Calculated properties

Within PET-OMat-S (machine-learned potential), Pt3Te2 [R32] is found to have a C44 of 27.14 GPa, a VRH Poisson's ratio of 0.367, a speed of sound (longitudinal, polycrystalline) of 3.425 km/s, a polycrystalline transverse sound velocity of 1.570 km/s and a θD^el of 188.8 K. Ge2TeSe [P4/mmm] was studied in rev-vdW-DF2, where its C44 equals 26.50 GPa, its VRH Poisson's ratio equals 0.186, its speed of sound (longitudinal, polycrystalline) equals 4.332 km/s, its polycrystalline transverse sound velocity equals 2.690 km/s and its θD^el equals 303.0 K.